r2SCAN+rVV10 predicts that non-polar orthorhombic (Pbcn) HfO2 with La on 12.5% of the cation sites and compensating vacancies on 3.12% of the O sites, with the dopants clustered on neighbouring sites (stress-free, Hf28La4O62 cell) has an average effective coordination number of La of 5.3, an average length of bonds to La of 2.343 Å, an average effective coordination number of Hf of 5.8, an average length of bonds to Hf of 2.087 Å, an average effective coordination number of O of 2.9 and an average length of bonds to O of 2.099 Å.